Computed values

| formula | symmetry | functional | result |
|---|---|---|---|
| strontium ruthenium gallium boride (SrRu<sub>2</sub>Ga<sub>2</sub>B) | P4/mmm | DFT-r2SCAN | V<sub>zz</sub>(Sr) -6.53 ×10²¹ V/m²; Sr quadrupolar asymmetry parameter η<sub>Q</sub> 0.00; Sr quadrupolar coupling constant C<sub>Q</sub> (absolute value) 48.1 MHz; highest nuclear quadrupole resonance frequency of strontium 8.02 MHz; V<sub>zz</sub>(Ru) -7.37 ×10²¹ V/m²; Ru quadrupolar asymmetry parameter η<sub>Q</sub> 0.97 |
| Th<sub>2</sub>CP | R-3m | DFT-r2SCAN | V<sub>zz</sub>(Th) 3.84 ×10²¹ V/m²; Th quadrupolar asymmetry parameter η<sub>Q</sub> 0.00; Th quadrupolar coupling constant C<sub>Q</sub> (absolute value) 289 MHz; highest nuclear quadrupole resonance frequency of thorium 86.7 MHz; V<sub>zz</sub>(C) 0.08 ×10²¹ V/m²; C quadrupolar asymmetry parameter η<sub>Q</sub> 0.00 |